Computed values

According to strained cells' levels (r2SCAN, without spin-orbit coupling), La₂N₂S (space group C2/c) has a holes' deformation potential of 2.4 eV. At the strained cells' levels (r2SCAN, without spin-orbit coupling) level, Zn2Si2SbAs3 (space group C2) (temperature: 600, bands: hse06, carriers: holes, doping: 19) shows a holes' deformation potential of 1.6 eV.